Simulation summary

Task: estimate the rVV10 result for C2H6Cl5TaS (Cmc21).
Answer: calculated E_g^dir 2.370 eV